Calculated properties

α-quartz SiO2 in P3221, magnesium–vacancy complex (Mg(Si)–v(O)), charge 0, atom: Mg with 3 O at 1.82 to 1.84 Å, part of the defect by r²SCAN ΔSCF (remark: such values missed their lab check, which had only other elements; the frozen core may make Mg's shifts 10 to 20% too large) => final-state component of the Mg 2p CLS (vs. Mg_Si with q = -2) 0.17 eV